DFT results

DFT-r2SCAN run on amorphous gallium zinc oxide with an atomic Ga:Zn ratio of 1:1, Zn atom (bonded to 4 O; 3.12 Å from the defect) at an O vacancy holding one H (charge -1; as H on metal; the missing O was bonded to 2 Ga and 2 Zn; nearest metals Ga at 1.1 Å, Ga at 1.7 Å, Zn at 2.3 Å, Zn at 2.4 Å and Zn at 3.5 Å) (remark: not checked against measurements; a learned potential made the glass; metals trap two of the electrons; without the cell's charged background, about 0.2 eV higher per unit of positive charge; with the core hole its sign may differ) finished: initial-state Zn 1s binding-energy shift (relative to its element's mean in the defect-free film) = -0.07 eV, initial-state Zn 1s binding-energy shift (relative to the same atom without the defect) = 0.26 eV
DFT-r2SCAN run on amorphous mixed oxide of indium, gallium and zinc in the atomic proportions 1:3:6, Zn atom (bonded to 4 O; 3.33 Å from the defect) at an O vacancy with one H 3.6 Å away (charge -1; as H on metal; the missing O was bonded to 4 Zn; the metals nearest to the vacant site are Zn at 1.6 Å, In at 1.6 Å, Zn at 1.9 Å, Zn at 3.3 Å and Zn at 3.5 Å) (remark: not checked against measurements; a learned potential made the glass; metals trap two of the electrons, and in HSE06 such forms are almost never as stable as charge +1; without the cell's charged background, about 0.2 eV higher per unit of positive charge; with the core hole its sign may differ) finished: initial-state Zn 1s binding-energy shift (relative to its element's mean in the defect-free film) = 0.07 eV, initial-state Zn 1s binding-energy shift (relative to the same atom without the defect) = 0.01 eV
DFT-r2SCAN run on amorphous indium zinc oxide with an atomic In:Zn ratio of 1:3, Zn atom (bonded to 3 O; to 4 O without the defect; 2.60 Å from the defect) at an O vacancy (charge +2; the missing O was bonded to 1 In and 3 Zn; nearest metals Zn at 2.2 Å, Zn at 2.2 Å, In at 2.6 Å, Zn at 2.6 Å and Zn at 3.5 Å) (remark: not checked against measurements; a learned potential made the glass; without the cell's charged background, about 0.2 eV higher per unit of positive charge; with the core hole its sign may differ) finished: initial-state Zn 1s binding-energy shift (relative to its element's mean in the defect-free film) = 0.81 eV, initial-state Zn 1s binding-energy shift (relative to the same atom without the defect) = 0.95 eV
DFT-r2SCAN run on amorphous mixed oxide of indium, gallium and zinc in the atomic proportions 3:2:1, Zn atom (bonded to 3 O and 1 H; to 4 O without the defect; 1.69 Å from the defect) at interstitial H (charge -1; as H on metal; nearest metals Ga at 1.7 Å, Zn at 1.7 Å, Ga at 2.4 Å, In at 2.9 Å and In at 2.9 Å) (remark: not checked against measurements; a learned potential made the glass; usually not the lowest form at this charge; without the cell's charged background, about 0.2 eV higher per unit of positive charge; with the core hole its sign may differ) finished: initial-state Zn 1s binding-energy shift (relative to its element's mean in the defect-free film) = 0.38 eV, initial-state Zn 1s binding-energy shift (relative to the same atom without the defect) = 0.18 eV
DFT-r2SCAN run on amorphous mixed oxide of indium, gallium and zinc in the atomic proportions 1:4:1, Zn atom (bonded to 4 O; 2.41 Å from the defect) at interstitial H (charge -1; as a hydroxyl; nearest metals Ga at 2.4 Å, Zn at 2.4 Å, Ga at 2.5 Å, Ga at 2.5 Å and In at 2.8 Å) (remark: not checked against measurements; a learned potential made the glass; metals trap two of the electrons, and in HSE06 such forms are almost never as stable as charge +1; without the cell's charged background, about 0.2 eV higher per unit of positive charge; with the core hole its sign may differ) finished: initial-state Zn 1s binding-energy shift (relative to its element's mean in the defect-free film) = -0.28 eV, initial-state Zn 1s binding-energy shift (relative to the same atom without the defect) = -0.17 eV
DFT-r2SCAN run on amorphous In-Ga-Zn oxide (In:Ga:Zn = 1:1:4), Zn atom (bonded to 4 O; 3.88 Å from the defect) at interstitial H (charge -1; as H on metal; nearest metals Zn at 1.7 Å, In at 2.0 Å, Zn at 2.8 Å, In at 3.3 Å and Zn at 3.4 Å) (remark: not checked against measurements; a learned potential made the glass; usually not the lowest form at this charge; without the cell's charged background, about 0.2 eV higher per unit of positive charge; with the core hole its sign may differ) finished: initial-state Zn 1s binding-energy shift (relative to its element's mean in the defect-free film) = 0.10 eV, initial-state Zn 1s binding-energy shift (relative to the same atom without the defect) = -0.24 eV
DFT-r2SCAN run on amorphous gallium zinc oxide with an atomic Ga:Zn ratio of 1:2, Zn atom (neighbours O at 1.89, 1.97, 2.01 and 2.02 Å; nearest metal Zn at 2.80 Å; 3.1 Å from the defect) at interstitial H (charge +1; as a hydroxyl; nearest metals Ga at 2.4 Å, Zn at 2.4 Å, Zn at 2.5 Å, Zn at 2.9 Å and Zn at 3.0 Å) (remark: not checked against measurements; a learned potential made the glass; includes a lasting rearrangement of the glass; without the cell's charged background, about 0.2 eV higher per unit of positive charge; with the core hole its sign may differ) finished: initial-state Zn 1s binding-energy shift (relative to its element's mean in the defect-free film) = 0.14 eV, initial-state Zn 1s binding-energy shift (relative to the same atom without the defect) = 0.31 eV
DFT-r2SCAN run on amorphous indium zinc oxide with an atomic In:Zn ratio of 1:2, Zn atom (bonded to 4 O; to 5 O without the defect; 3.76 Å from the defect) at an O vacancy with one H 2.9 Å away (charge -1; as H on metal; the missing O was bonded to 4 Zn; the metals nearest to the vacant site are Zn at 1.5 Å, Zn at 1.6 Å, Zn at 1.8 Å, Zn at 2.3 Å and Zn at 3.2 Å) (remark: not checked against measurements; a learned potential made the glass; it may ionize in a larger cell; metals trap two of the electrons, and in HSE06 such forms are almost never as stable as charge +1; without the cell's charged background, about 0.2 eV higher per unit of positive charge; with the core hole its sign may differ) finished: initial-state Zn 1s binding-energy shift (relative to its element's mean in the defect-free film) = 0.29 eV, initial-state Zn 1s binding-energy shift (relative to the same atom without the defect) = 0.20 eV
DFT-r2SCAN run on InGaZnO4 quenched into the amorphous state at 3 K ps⁻¹, Zn atom (bonded to 5 O; 3.15 Å from the defect) at interstitial H (charge +1; as a hydroxyl; nearest metals Ga at 2.5 Å, In at 2.7 Å, Ga at 2.9 Å, In at 3.1 Å and Zn at 3.1 Å) (remark: not checked against measurements; a learned potential made the glass; without the cell's charged background, about 0.2 eV higher per unit of positive charge; with the core hole its sign may differ) finished: initial-state Zn 1s binding-energy shift (relative to its element's mean in the defect-free film) = -0.13 eV, initial-state Zn 1s binding-energy shift (relative to the same atom without the defect) = 0.03 eV
DFT-r2SCAN run on amorphous gallium zinc oxide with an atomic Ga:Zn ratio of 1:5, Zn atom (bonded to 4 O; 2.51 Å from the defect) at interstitial H (charge -1; as a hydroxyl; nearest metals Zn at 2.4 Å, Zn at 2.5 Å, Zn at 2.5 Å, Zn at 2.8 Å and Zn at 3.1 Å) (remark: not checked against measurements; a learned potential made the glass; it may ionize in a larger cell; metals trap two of the electrons, and in HSE06 such forms are almost never as stable as charge +1; without the cell's charged background, about 0.2 eV higher per unit of positive charge; with the core hole its sign may differ) finished: initial-state Zn 1s binding-energy shift (relative to its element's mean in the defect-free film) = 0.08 eV, initial-state Zn 1s binding-energy shift (relative to the same atom without the defect) = -0.26 eV
DFT-r2SCAN run on amorphous indium zinc oxide with an atomic In:Zn ratio of 2:1, Zn atom (bonded to 3 O and 1 H; to 4 O without the defect; 1.75 Å from the defect) at interstitial H (charge -1; as H on metal; nearest metals Zn at 1.6 Å, Zn at 1.8 Å, Zn at 2.9 Å, In at 2.9 Å and In at 3.1 Å) (remark: not checked against measurements; a learned potential made the glass; usually not the lowest form at this charge; without the cell's charged background, about 0.2 eV higher per unit of positive charge; with the core hole its sign may differ) finished: initial-state Zn 1s binding-energy shift (relative to its element's mean in the defect-free film) = 0.04 eV, initial-state Zn 1s binding-energy shift (relative to the same atom without the defect) = 0.02 eV
DFT-r2SCAN run on amorphous mixed oxide of indium, gallium and zinc in the atomic proportions 3:1:1, Zn atom (neighbours O at 1.99, 2.01 and 2.04 Å; H at 1.63 Å; nearest metal Zn at 3.16 Å; 1.63 Å from the defect) at interstitial H (charge -1; as H on metal; nearest metals Zn at 1.6 Å, In at 2.3 Å, In at 2.6 Å, Zn at 3.7 Å and Ga at 3.7 Å) (remark: not checked against measurements; a learned potential made the glass; usually not the lowest form at this charge; includes a lasting rearrangement of the glass; without the cell's charged background, about 0.2 eV higher per unit of positive charge; with the core hole its sign may differ) finished: initial-state Zn 1s binding-energy shift (relative to its element's mean in the defect-free film) = 0.30 eV, initial-state Zn 1s binding-energy shift (relative to the same atom without the defect) = 0.32 eV
DFT-r2SCAN run on amorphous gallium zinc oxide with an atomic Ga:Zn ratio of 2:1, Zn atom (bonded to 4 O; 3.43 Å from the defect) at interstitial H (charge -1; as a hydroxyl; nearest metals Ga at 2.4 Å, Zn at 2.5 Å, Ga at 2.7 Å, Zn at 2.8 Å and Ga at 2.9 Å) (remark: not checked against measurements; a learned potential made the glass; metals trap two of the electrons; includes a lasting rearrangement of the glass; without the cell's charged background, about 0.2 eV higher per unit of positive charge; with the core hole its sign may differ) finished: initial-state Zn 1s binding-energy shift (relative to its element's mean in the defect-free film) = -0.56 eV, initial-state Zn 1s binding-energy shift (relative to the same atom without the defect) = -0.22 eV
DFT-r2SCAN run on amorphous In-Ga-Zn oxide (In:Ga:Zn = 2:1:3), Zn atom (bonded to 3 O; to 5 O without the defect; 2.33 Å from the defect) at an O vacancy holding two H (charge +2; as one H on metal and a hydroxyl; the missing O was bonded to 1 Ga and 3 Zn; nearest metals Zn at 1.9 Å, Zn at 2.0 Å, Zn at 2.3 Å, Ga at 3.1 Å and Zn at 3.4 Å) (remark: not checked against measurements; a learned potential made the glass; without the cell's charged background, about 0.2 eV higher per unit of positive charge; with the core hole its sign may differ) finished: initial-state Zn 1s binding-energy shift (relative to its element's mean in the defect-free film) = 0.57 eV, initial-state Zn 1s binding-energy shift (relative to the same atom without the defect) = 0.81 eV
DFT-r2SCAN run on amorphous mixed oxide of indium, gallium and zinc in the atomic proportions 1:2:1, Zn atom (bonded to 4 O; 3.94 Å from the defect) at an O vacancy holding one H (charge +1; as H on metal; the missing O was bonded to 2 In and 1 Ga; nearest metals Ga at 1.9 Å, In at 2.3 Å, In at 2.3 Å, Zn at 3.0 Å and In at 3.7 Å) (remark: not checked against measurements; a learned potential made the glass; without the cell's charged background, about 0.2 eV higher per unit of positive charge; with the core hole its sign may differ) finished: initial-state Zn 1s binding-energy shift (relative to its element's mean in the defect-free film) = 0.20 eV, initial-state Zn 1s binding-energy shift (relative to the same atom without the defect) = -0.04 eV
DFT-r2SCAN run on amorphous mixed oxide of indium, gallium and zinc in the atomic proportions 3:1:2, Zn atom (bonded to 5 O; 3.28 Å from the defect) at an O vacancy (charge +2; the missing O was bonded to 2 In and 1 Zn; nearest metals Zn at 2.2 Å, In at 2.6 Å, In at 2.6 Å, Zn at 2.9 Å and In at 3.1 Å) (remark: not checked against measurements; a learned potential made the glass; without the cell's charged background, about 0.2 eV higher per unit of positive charge; with the core hole its sign may differ) finished: initial-state Zn 1s binding-energy shift (relative to its element's mean in the defect-free film) = -0.11 eV, initial-state Zn 1s binding-energy shift (relative to the same atom without the defect) = 0.24 eV